Formula & Case & Functional & Remark & Mean magnitude of the ¹⁷O quadrupolar coupling constant C_Q over the 3 sites coordinated by 2 In and 1 Zn [MHz] & Size of the quadrupole coupling C_Q of ¹⁷O (mean over the 4 sites where it's bonded to 1 In, 1 Ga and 1 Zn) [MHz] & Mean magnitude of the ¹⁷O quadrupolar coupling constant C_Q over the 3 sites coordinated by 1 In and 3 Zn [MHz] \\
\hline
low-density amorphous InGaZnO₄ (4.75 g/cm³) & O atom (of those within 4 Å) whose 1s level changes most at an O vacancy holding one H (charge +1) & DFT (r2SCAN) & such values missed their lab check; a learned potential made the glass; some sites include a lasting rearrangement of the glass & 5.72 & 4.64 & 2.25 \\